DFT results

crystal, case, functional, remark, TS energy relative to separated reactants [eV], surface reaction barrier starting from the adsorbed state [eV], "final-state energy with products adsorbed, relative to reactants at infinite separation [eV]"
amorphous SiO2 with 4.1×10¹⁴ OH/cm², "reaction O-H* + Ru(dmbd)(CO)3 → O-Ru(CO)3(dmbd·H)* (Ru(dmbd)(CO)3 = tricarbonyl(2,3-dimethylbutadiene)ruthenium) at a full inhibitor layer of bis(dimethylamino)dimethylsilane (bound by SiMe2(NMe2)2 + H* → SiC4H12N* + C2H7N; 2.1 per nm²), 1.45 nm² surface unit cell", rev-vdW-DF2//r2SCAN+rVV10, not checked against measurements; one patch of a glass that a learned potential made; the slab has a lower form, 2.14, 2.82, 0.79